Simulation summary

formula	symmetry	theory	remark	highest zone-center phonon [cm⁻¹]
Ag5Sn	R32	r²SCAN	without LO-TO splitting	156
MgZn2S2Te	Imm2	r²SCAN	without LO-TO splitting	347